Task: estimate the r²SCAN+rVV10 result for PtSe4Sn5 in I4/mmm.
Answer: Fermi-level density of states g(EF) in the presence of SOC 0.25 per eV per atom